First-principles data

crystal & space group & case & functional & remark & result & observed \\
\hline
Cs$_{4}$Au$_{2}$PSb & #38 & - & DFT-PBEsol & doubtful & mean electronic relative permittivity 7.404; long-wavelength refractive index (mean over directions) 2.721 & - \\
CuSnCl$_{3}$ & #6 & - & DFT-PBEsol & doubtful & mean electronic relative permittivity 4.579; long-wavelength refractive index (mean over directions) 2.140 & - \\
BeCdHgS$_{3}$ & #8 & - & DFT-PBEsol & doubtful & mean electronic relative permittivity 7.140; long-wavelength refractive index (mean over directions) 2.672 & - \\
GaAlPAs & #25 & - & EV93 & - & mean electronic relative permittivity 9.033; long-wavelength refractive index (mean over directions) 3.006 & - \\
Mg$_{2}$Sn$_{2}$P$_{3}$As & #5 & - & DFT-PBEsol & doubtful & mean electronic relative permittivity 10.00; long-wavelength refractive index (mean over directions) 3.163 & - \\
InBN$_{2}$ & #160 & - & DFT-PBEsol & doubtful & mean electronic relative permittivity 7.998; long-wavelength refractive index (mean over directions) 2.828 & - \\
Li$_{2}$MgCdAs$_{2}$ & #115 & - & DFT-PBEsol & doubtful & mean electronic relative permittivity 10.61; long-wavelength refractive index (mean over directions) 3.257 & - \\
higher manganese silicide Mn$_{4}$Si$_{7}$ & - & ε_[001] = +1.6%, uniaxial & DFT-r2SCAN & doubtful & mean electronic relative permittivity 25.74; long-wavelength refractive index (mean over directions) 5.074 & - \\
Ca$_{3}$NbN$_{3}$ & #63 & - & DFT-PBEsol & doubtful & mean electronic relative permittivity 9.887; long-wavelength refractive index (mean over directions) 3.144 & - \\
rocksalt potassium bromide & #225 & +3% strain along [111], no Poisson relaxation & PBEsol+D3(BJ) & - & mean electronic relative permittivity 2.577; long-wavelength refractive index (mean over directions) 1.605; birefringence (extraordinary less ordinary index) 0.003 & unstrained KBr (Fm-3m): electronic permittivity 2.39 (low temperature); unstrained KBr (cubic, Fm-3m): refractive index 1.559 (at 589 nm, 298 K) \\
InTaF$_{6}$ & #148 & - & DFT-PBEsol & - & mean electronic relative permittivity 2.301; long-wavelength refractive index (mean over directions) 1.517; birefringence (extraordinary less ordinary index) 0.024 & - \\
Sc$_{2}$Ge$_{2}$S$_{7}$ & #12 & - & HLE16 & doubtful & mean electronic relative permittivity 7.737; long-wavelength refractive index (mean over directions) 2.782 & - \\
RbCuF$_{6}$ & #148 & - & DFT-PBEsol & doubtful & mean electronic relative permittivity 3.392; long-wavelength refractive index (mean over directions) 1.842 & - \\
RbNiO6I & P312 & - & DFT-PBEsol & doubtful & mean electronic relative permittivity 5.027; long-wavelength refractive index (mean over directions) 2.242 & - \\
Si4AsN3O2 & Cc & P1 order with 31% unlike pairs & DFT-PBEsol & - & mean electronic relative permittivity 4.670; long-wavelength refractive index (mean over directions) 2.161 & - \\
Cs2Ca2H2Cl3F & Cmme & - & DFT-PBEsol & - & mean electronic relative permittivity 2.968; long-wavelength refractive index (mean over directions) 1.723 & - \\
K$_{2}$SrSb$_{2}$O$_{7}$ & #139 & - & DFT-PBEsol & doubtful & mean electronic relative permittivity 4.204; long-wavelength refractive index (mean over directions) 2.050 & - \\
InAlS$_{3}$ & #194 & - & DFT-PBEsol & doubtful & mean electronic relative permittivity 7.651; long-wavelength refractive index (mean over directions) 2.766 & - \\
Ag2CaI4 & C2/m & - & DFT-PBEsol & - & mean electronic relative permittivity 4.813; long-wavelength refractive index (mean over directions) 2.194 & - \\
B$_{4}$P$_{3}$As & #121 & ε_[001] = -2%, uniaxial & DFT-PBEsol & doubtful & mean electronic relative permittivity 9.576; long-wavelength refractive index (mean over directions) 3.095 & - \\
RbAuSe & #63 & under biaxial strain of -1% in the (001) plane & DFT-PBEsol & - & mean electronic relative permittivity 4.919; long-wavelength refractive index (mean over directions) 2.218; lowest optical phonon at the zone centre (negative if imaginary) 11.06 cm⁻¹ & - \\
MgCd$_{2}$Cl$_{6}$ & #12 & - & DFT-r2SCAN & - & mean electronic relative permittivity 3.103; long-wavelength refractive index (mean over directions) 1.762 & - \\
Cs$_{3}$NaS$_{2}$ & #115 & - & HLE16 & - & mean electronic relative permittivity 2.793; long-wavelength refractive index (mean over directions) 1.671 & - \\
AgAuZnSiS$_{4}$ & #82 & - & HLE16 & - & mean electronic relative permittivity 5.092; long-wavelength refractive index (mean over directions) 2.257 & - \\